According to DFT-r2SCAN, YZnAs₂ (yttrium zinc arsenide) (P4/nmm, no. 129) has an atomic volume of 20.1 Å3/atom.

At the VASP (r²SCAN) level, GaP (dopant: Mg, doping level: 1×10¹⁴/cm³, strain: +0.6%) (remark: the next with an even envelope) shows an energy separation to the next level of 33.3 meV.

According to r²SCAN+rVV10, PdBa₂O₂Cl₂ (I4/mmm, no. 139) has a theoretical E_gap of 0.00 eV.

According to DFT-PBE, the (001) surface of CsBaPtAu (P21/m) has an E_surf of 0.12 J m⁻².

At the rev-vdW-DF2 level, CsTaO₃ (cesium tantalum oxide) (R3̄, no. 148) shows an atomic volume of 17.9 Å3/atom.

According to DFT-HSE06, InBaSiH (P3m1, no. 156) has a theoretical E_g (direct) of 1.46 eV.

According to DFT-PBE, the (001) surface of CsRu2S2 (I4/mmm) has an E_surf of 0.22 J m⁻².

At the DFT-r2SCAN level, EuPdCd intermetallic (Pnma, no. 62) shows a ρ of 8.80 g/cm^3, a formation energy ΔE_cp relative to the most competing phases of -28 meV per atom, a cohesive energy per atom of 3.10 eV per atom and a N(E_F) of 0.59 per eV per atom.

According to G0W0@r²SCAN (with r²SCAN's spin-orbit coupling added), BaCa₄Te₅ (barium calcium telluride) (R3̄m, no. 166) has a theoretical direct bandgap E_g,dir (G0W0 with SOC) of 3.61 eV and a theoretical direct QP gap minus fundamental QP gap (G_0W_0, SOC included) of 0.96 eV.

According to DFT-r2SCAN, DyNiB4 (Pbam) has an E_form of -0.59 eV per atom.

According to DFT-r2SCAN, YOBr (P4/nmm, no. 129) has a ρ of 4.85 g/cm^3, a formation energy ΔE_cp relative to the most competing phases of -91 meV per atom and a cohesive energy per atom of 6.00 eV per atom.

According to r²SCAN+rVV10, NiPdIn₂ intermetallic (Fm3̄m, no. 225) has a net spin moment of 0.00 μB per atom.